First-principles data

We ran CCSD(T)//ωB97X-D3(BJ) on the gas-phase dissociative electron attachment e⁻ + Te(tBu)Cl → TeCl⁻ + tBu (remark: not checked against measurements) and found that its thermodynamic threshold energy at 0 K is -0.19 eV.

When the gas-phase dissociative ionization e⁻ + B(NH2)(NHtBu)2 → B(NH2)(NHtBu) + NHtBu⁺ (rearranged) + 2 e⁻ is calculated with r2SCAN-D4//ωB97X-D3(BJ) (remark: not checked against measurements), the thermodynamic threshold energy at 0 K is 9.58 eV.

When the gas-phase dissociative ionization e⁻ + NbF4(OiPr) → NbF3(OiPr)⁺ + F + 2 e⁻ is calculated with ωB97M-V//ωB97X-D3(BJ) (remark: not checked against measurements), the thermodynamic threshold energy at 0 K is 12.25 eV.

We ran PBE0-D3(BJ)//ωB97X-D3(BJ) on the gas-phase dissociative ionization e⁻ + Ti(OMe)4(OMe2) → Ti(OMe)4 + Me2O⁺ + 2 e⁻ (remark: not checked against measurements) and found that its thermodynamic threshold energy at 0 K is 9.88 eV.

When the gas-phase dissociative electron attachment e⁻ + Sb(NEtMe)2(OH) → Sb(NEtMe)2⁻ + OH is calculated with r2SCAN-D4//ωB97X-D3(BJ) (remark: not checked against measurements), the thermodynamic threshold energy at 0 K is 2.54 eV.

When the gas-phase dissociative ionization e⁻ + C2F5CH=CH2 → C2F5⁺ + C2H3 + 2 e⁻ (parent molecule: 3,3,4,4,4-pentafluoro-1-butene) is calculated with CCSD(T)//ωB97X-D3(BJ), the thermodynamic threshold energy at 0 K is 13.83 eV.

We ran r2SCAN-D4//ωB97X-D3(BJ) on the gas-phase ion-pair formation e⁻ + TePhCl → TePh⁺ + Cl⁻ + e⁻ (remark: not checked against measurements) and found that its thermodynamic threshold energy at 0 K is 6.80 eV.

When the gas-phase dissociative electron attachment e⁻ + CoCp(NMe3) → CoCp⁻ + NMe3 is calculated with ωB97M-V//ωB97X-D3(BJ) (remark: not checked against measurements; a structure keeps a stray imaginary mode), the thermodynamic threshold energy at 0 K is 0.71 eV.

We ran r2SCAN-D4//ωB97X-D3(BJ) on the gas-phase dissociative electron attachment e⁻ + P(NEt2)2(OH) → P(NEt2)(OH) + NEt2⁻ (remark: not checked against measurements) and found that its thermodynamic threshold energy at 0 K is 2.10 eV.

We ran ωB97M-V//ωB97X-D3(BJ) on the gas-phase ion-pair formation e⁻ + BMe2(NC4H8) → BMe2⁻ + NC4H8⁺ (rearranged) + e⁻ (ligand: pyrrolidino) (remark: not checked against measurements) and found that its thermodynamic threshold energy at 0 K is 10.49 eV.

When the gas-phase dissociative ionization e⁻ + ZrCl3(dmae) → ZrCl2(dmae)⁺ + Cl + 2 e⁻ (dmae: 2-dimethylaminoethoxo) is calculated with PBE0-D3(BJ)//ωB97X-D3(BJ) (remark: not checked against measurements), the thermodynamic threshold energy at 0 K is 10.54 eV.

When the gas-phase dissociative ionization e⁻ + Ru(vtms)(CO)3 → Ru(vtms)(CO)2 + CO⁺ + 2 e⁻ (vtms: vinyltrimethylsilane) is calculated with B2GP-PLYP-D3(BJ)//ωB97X-D3(BJ) (remark: not checked against measurements), the thermodynamic threshold energy at 0 K is 15.41 eV.